## Y2RuNi3 [#166]
TM results
calculated bandgap energy: 0.00 eV